{"compound": "ScPdCu", "space_group": "Cmcm", "system": "(100) surface, 8.5 Å film", "method": "r2SCAN+D3(BJ)-ATM", "DOS within ~0.2 eV of EF [states/eV per atom]": 0.602}
{"compound": "Pd2PtB2", "space_group": "C2, No. 5", "method": "BLYP", "remark": "doubtful: it includes the strain energy of another functional's geometry", "ΔE_mix vs. R-3c Pt3B2 and R-3c Pd3B2 [meV/atom]": -32.10}
{"compound": "Co3Pd", "space_group": "P4/mmm", "system": "neutral O interstitial, 32-atom cell", "method": "HISS", "remark": "doubtful: the cells may be in different spin or electronic states, so their differences needn't come from the stated change", "total spin moment per cell [μ_B]": 47.61, "highest spin magnetic moment among all atomic sites [μ_B]": 2.228}
{"compound": "CaGe2O5", "space_group": "P-1", "system": "Cr substituting for Ca, 1 in 4", "method": "HSE06", "calculated energy gap between occupied and unoccupied states [eV]": 2.426, "total spin moment per cell [μ_B]": 4, "highest spin magnetic moment among all atomic sites [μ_B]": 3.339}
{"compound": "GdPdBi", "space_group": "F-43m, No. 216", "method": "PBEsol+U", "DOS within ~0.2 eV of EF [states/eV per atom]": 0.057, "spin polarization near EF [%]": 43.15, "highest spin magnetic moment among all atomic sites [μ_B]": 6.905}
{"compound": "YMoO3(001) surface", "space_group": "Pnma, No. 62", "system": "10.4 Å thin film", "method": "HSE06", "remark": "not the ground state", "calculated bandgap energy [eV]": 1.25}
{"compound": "SnPt2SSe5", "space_group": "P3m1, No. 156", "method": "r2SCAN+D3(BJ)-ATM", "calculated largest eigenvalue gap in the neighborhood of the Fermi level [eV]": 0.386, "calculated energy gap between occupied and unoccupied states [eV]": 0.386}
{"compound": "W2S3Te", "space_group": "C2/m, No. 12", "system": "atomically thin sheet, 1 monolayer", "method": "r2SCAN+D3(BJ)", "remark": "doubtful", "electron affinity (EA) [eV]": 4.31}
{"compound": "fcc Co(111) surface", "system": "18.0 Å thin film", "measured": "Co (fcc, Fm-3m): work function 5 eV", "method": "LDA", "E_vac − EF [eV]": 5.42}
{"compound": "Ti2TaCo8Al", "space_group": "Pmm2, No. 25", "system": "niobium on the titanium site (next to 2 Al, 12 Co and 2 Ti), 1-in-4 replacement", "method": "r2SCAN", "remark": "doubtful", "lattice constant a [Å]": 4.717, "lattice parameter b [Å]": 4.724, "lattice parameter c [Å]": 6.682, "⟨dNN⟩ (dopant site, 16-fold coordination) [Å]": 2.804, "change in average atomic volume [%]": 0.414}
{"compound": "Ta3Al2C", "space_group": "P4132, No. 213", "system": "sodium on the aluminum site, 1-in-8 replacement", "method": "r2SCAN", "energy of substitution [eV]": 3.30}
{"compound": "Ga5N2As2Sb", "space_group": "R3m, No. 160", "system": "germanium on the arsenic site (site 1 of 2), 1-in-8 replacement", "method": "r2SCAN", "remark": "doubtful: the moment doesn't fit the electron count, so bands are partly filled on this k-mesh", "calculated energy gap between occupied and unoccupied states [eV]": 0.000}
{"compound": "KLiCrO4(100) surface", "space_group": "I-4, No. 82", "system": "11.0 Å thin film", "method": "HSE12s", "E_vac − E_VBM [eV]": 6.96}
{"compound": "NiPO4", "space_group": "I41md, No. 109", "method": "LDA", "remark": "doubtful: it includes the strain energy of another functional's geometry", "E_f [eV per atom]": -1.67}
{"compound": "Ni2AgAl3", "space_group": "P4/mmm, No. 123", "method": "MACE-MPA-0 (machine-learned potential)", "elastic tensor component C44 [GPa]": 48.32, "ν (Hill average)": 0.329, "polycrystalline longitudinal sound velocity [km s⁻¹]": 5.493, "isotropic aggregate VS [km s⁻¹]": 2.772, "elastic Debye temperature θD [K]": 389.1}
{"compound": "VPt3S8", "space_group": "P-3m1, No. 164", "method": "rVV10", "DOS within ~0.4 eV of EF [states/eV per atom]": 0.307, "spin polarization near EF [%]": 65.94, "highest spin magnetic moment among all atomic sites [μ_B]": 1.251}
{"compound": "Nb5Ru3(110) surface", "space_group": "P4/mmm, No. 123", "system": "4.5 Å thin film", "method": "r2SCAN", "surface energy per unit area [J m⁻²]": 2.26}
{"compound": "Al5GaTe6", "space_group": "Cm, No. 8", "method": "r2SCAN+rVV10", "harmonic mean of the directional hole effective masses [m_0]": 0.337}
{"compound": "Sn4Ge2STe5", "space_group": "P3m1, No. 156", "system": "neutral vacancy on the tin sublattice (site 1 of 4), 36 atoms per supercell, pure elements as reference", "method": "r2SCAN+SOC", "remark": "doubtful: it includes the strain energy of another functional's geometry", "formation enthalpy [eV]": 0.20}
{"compound": "CaAg2S2", "space_group": "P-3m1", "system": "(11-20) surface, 4.1 Å film", "method": "PET-OMat-S (machine-learned potential)", "surface energy per unit area [J m⁻²]": 0.46}
{"compound": "Hf8C3N3", "space_group": "P-1, No. 2", "method": "HSE06", "DOS within ~0.4 eV of EF [states/eV per atom]": 0.372}
{"compound": "D022 MoNi3(100) surface", "system": "5.3 Å thin film", "method": "HISS", "calculated bandgap energy [eV]": 0.00}
{"compound": "La2Mn2CGe2", "space_group": "C2/m, No. 12", "system": "neutral manganese-on-germanium antisite, simulation box of 28 atoms", "method": "r2SCAN", "DOS within ~0.4 eV of EF [states/eV per atom]": 0.687, "spin polarization near EF [%]": -12.21, "total spin moment per cell [μ_B]": 27.92, "highest spin magnetic moment among all atomic sites [μ_B]": 3.669}
{"compound": "ScRhPt2", "space_group": "C2/m, No. 12", "method": "MACE-MPA-0 (machine-learned potential)", "Hill-averaged shear modulus GH [GPa]": 87.36, "Hill-averaged Young's modulus [GPa]": 226.5, "elastic tensor component C11 [GPa]": 263.2, "elastic tensor component C12 [GPa]": 149.4, "elastic tensor component C13 [GPa]": 144.2, "elastic tensor component C33 [GPa]": 267.4}